DFT results

| Crystal | Case | Theory | Remark | Result |
|---|---|---|---|---|
| amorphous Si2N2O functionalized with NH2 at 1.7/nm², OH at 3.4/nm² and NH at 3.4/nm² | reaction N-H* + MoOCl4 → N-MoOCl3* + HCl, cell footprint 1.18 nm², gas pressure set to 10 Pa | transition-state theory on optB88-vdW//r2SCAN+rVV10 | r2SCAN+rVV10 missed its lab check on sticking probabilities; a lower path may exist; its edge-sharing tetrahedra may be unusually reactive; one patch of a glass that a learned potential made; other bonds change too; the slab has a lower form; with estimated vibrations | common logarithm of the forward reaction rate coefficient (per second, from the adsorbed state) at 250 °C 3.6 |
| amorphous 5:1:6 indium-gallium-zinc oxide | Zn atom (bonded to 4 O; 2.76 Å from the defect) at an O vacancy holding one H (charge +1; as H on metal; the missing O was bonded to 2 In and 2 Zn; nearest metals Zn at 2.0 Å, In at 2.3 Å, Zn at 2.4 Å, In at 2.5 Å and Zn at 2.9 Å) | DFT-r2SCAN | not checked against measurements; a learned potential made the glass; without the cell's charged background, about 0.2 eV higher per unit of positive charge; with the core hole its sign may differ | initial-state Zn 1s core-level binding energy shift relative to the Zn average in the defect-free film 0.12 eV; ΔE_B(Zn 1s, initial state) with respect to the same site in the defect-free cell 0.20 eV |
| hydroxyl-terminated bixbyite In2O3(111) (3.4 bridging OH nm⁻²) with an additional 4.5 HF nm⁻² adsorbed | surface area of 1.78 nm² per cell | r2SCAN+rVV10 | a rebuilt layer, which a real surface needn't reach; from a provisional projection | F-In ICOHP (avg.), added F attached to 1 In -4.19 eV; ICOBI bond index of the F–In bonds, averaged over added F with In coordination number 1 0.41 |
| thermal ALD of Mo3Si on Si-terminated Mo3Si(110) from Mo(CO)6, then SiH2Cl2 | doses: 10 Pa for 2 s then 100 Pa for 10 s, with 5 s purges | a mean-field microkinetic model on optB88-vdW//rev-vdW-DF2 (worse than guessing on published processes) | this model missed its lab check; growth from the precursor alone may be false; the model has no sink for the precursor's carbon, so any that stays limits growth; no growth of Mo3Si; that may be false, as this functional puts deposition too far uphill | net Mo GPC at 400 °C 0.044 atoms/nm²; net Si GPC at 400 °C 0.089 atoms/nm² |
| borazine adsorbed on α-cristobalite SiO2(101) with 4.9 single silanols per nm² | non-dissociative adsorption, θ = 0.61 nm⁻² | r2SCAN+rVV10 | - | q_ads (Bader, net) 0.05 e; adsorbate-induced shift of the vacuum level -0.24 eV |
| hydroxylated m-HfO2(-111) with terminal and bridging OH coverages of 2.3 and 2.3 nm⁻² | C atom (in C6H17HfN2O; bonded to 3 H and C; one of 2 alike) of the adsorbed product of the step O-Hf(NEtMe)3* + H2O → O-Hf(NEtMe)2(OH)* + HNEtMe (earlier: Hf(NEtMe)4 binds at O-H and loses NEtMe as HNEtMe), coverage = 0.76/nm2 | r2SCAN ΔSCF on r2SCAN+rVV10 geometries | its lab check passed, but had no case like this; the product may have lower forms | E_B(C 1s) (adsorbate-free surface E_vac = 0, calibrated to one experimental line) 290.01 eV |
| the aqueous cleavage of the Y-O bond of YCl2(H2O)-OY(OH)2(H2O) (a cluster model of Y2O3) by HF | 3 further explicit waters, etchant at 1 mol/L, a path on which the metal first binds the new group | LC-ωPBE-D3(BJ)/SMD//B3LYP-D4 | this method missed its lab check; the change with temperature is unreliable; the metal has fewer neighbors than in many solids, so may react far more easily than its film; the metal may hold too few waters; ωB97M-V's barriers on metals are below measured ones; forms with a further bridge, which can be much lower, were left out | log10(k_Eyring/s⁻¹) per bond at 80 °C with 1 mol/L etchant 6.7 |
| pristine NiSi(010) in the Pnma setting with b as the smallest lattice parameter | surface Si atom (bonded to 4 Ni and Si, and to Cl of the adsorbate; 0.1 Å above the adsorbate-free surface's top heavy atom) beside reacted PCl3 (split into Cl2P (on Ni and Si) and Cl (on Si)), coverage = 0.89/nm2 | r2SCAN+rVV10 | the thin slab distorts; the surface is metastable, as it has a lower form; other products may be lower | min. Si-Ni bond distance 2.25 Å; longest Si–Ni bond length 2.42 Å; silicon–silicon bond length 2.49 Å; Si–Cl bond length to the adsorbate 2.09 Å |
| the fourth transition state in the aqueous cleavage of the Si-O bond of Si(OH)F2-OSi(OH)3 (a cluster model of SiO2) by water | 3 further explicit waters, in pure water, associative path; at this point: Si-O breaks | ωB97M-V/SMD//B3LYP-D4 | - | Si–O(leaving group) Wiberg bond index 0.21; intrinsic atomic orbital partial charge on the central silicon atom 2.01 e; IAO-derived partial atomic charge on the O being displaced -0.88 e |
| aqueous [Cu(C3H4N2)2(H2O)4]²⁺ ion | octahedral, doublet, ligand bound by 2 ring N, protonated at ring N ×2; ligand, in any protonation state: pyrazole | B3LYP-D4/C-PCM with no outer waters | - | internuclear distance between the most positively charged H and the O bonded to it 0.972 Å; zero-point energy 639.4 kJ mol⁻¹; co-ordination number of the copper centre 6 |
| CH3Cl adsorbed on Mo(321) | - | r2SCAN+rVV10//rev-vdW-DF2 | the same calculation in rev-vdW-DF2 missed its lab check on binding energies | adsorption free energy in the harmonic approximation at 200 °C and 10 Pa 0.07 eV; adsorption free energy in the harmonic approximation at 300 °C and 10 Pa 0.29 eV; adsorption free energy in the harmonic approximation at 400 °C and 10 Pa 0.51 eV |
| amorphous InGaZnO4 | O atom (bonded to 2 In and 1 Ga; 2.64 Å from the defect) at interstitial H (charge -1; as H on metal; nearest metals Ga at 1.8 Å, In at 1.9 Å, Ga at 2.7 Å, Zn at 3.0 Å and In at 3.1 Å) | LAK on r2SCAN geometries | such values missed their lab check; a learned potential made the glass; usually not the lowest form at this charge | ¹⁷O C_Q 3.85 MHz |
| Cl substituting for Co at the Σ5 (310)[001] symmetric tilt grain boundary in fluorite CoSi2 | 1.12 solute atoms per nm² | DFT-r2SCAN | not checked against measurements; a lower structure may exist | E_seg (best site, relative to the matching site in bulk CoSi2, negative if bound) -0.75 eV |
| elementary step CCC* + * → C2* + C* on Ir(211) | - | harmonic transition-state theory on r2SCAN+rVV10//rev-vdW-DF2 | the same calculation in rev-vdW-DF2 missed its lab check on barriers; the barrier may be too low, as DFT didn't follow the whole path | lg(k_fwd/s⁻¹) at 200 °C -0.4; lg(k_fwd/s⁻¹) at 300 °C 1.9; lg(k_fwd/s⁻¹) at 400 °C 3.6; log₁₀(k_−1/s⁻¹), reverse step, per site with θ = 1 for each reacting adsorbate, T = 300 °C -6.0 |
| silicon | F_i–B_Si pair, charge 0, C1 but nearly Cs symmetry, local vibrational mode: the 3rd highest of 4 | DFT-r2SCAN | - | wave number within the harmonic approximation 606 cm^-1; ω_harm (64-site cell, 1 k-point) 605 cm^-1; harmonic vibrational frequency with the defect's ¹¹B replaced by ¹⁰B 630 cm^-1 |
| the transition state for diffusion of O into the Al-terminated Al3Ta(110) surface | the most weakly bound atom of an adsorbed layer of 4.3 O atoms/nm² (3 per cell), with the others left on the surface, between its most stable site up to 2.15 Å deep and that 2.15 to 5 Å deep | rev-vdW-DF2 | - | maximum host displacement Δr_max due to all O atoms in the cell 0.39 Å; total strain energy of the substrate in the simulation cell, arising from all its O atoms 1.39 eV |